DFT results

crystal & symmetry & system & method & result \\
\hline
dicobalt germanide (Co2Ge) & Pnma & (010) facet, d_slab = 7.6 Å & GGA-PBEsol & mean nearest-neighbour distance 2.353 Å; slab thickness between the outermost nuclei 6.062 Å; smallest interatomic separation 2.321 Å \\
Ti2ZrCN2 (110) & I4mm & d_slab = 4.4 Å & GGA-PBEsol & electron work function 2.76 eV \\